{"formula": "zinc-blende Si0.5Ge0.5", "case": "complex formed by a substitutional B impurity at the Si site and a substitutional Sn impurity at the Ge site, modeled as an ordered alloy", "xc": "HSE06 hybrid DFT", "remark": "B_Si–Sn_Ge(-1) can rearrange into a lower defect; shallow levels aren't counted", "sole stable charge state q [e]": -1}
{"formula": "zinc-blende InP", "sg": "F-43m", "case": "Zn on In's site next to interstitial H", "xc": "HSE06 hybrid DFT", "remark": "shallow levels aren't counted", "sole stable charge state q [e]": 0}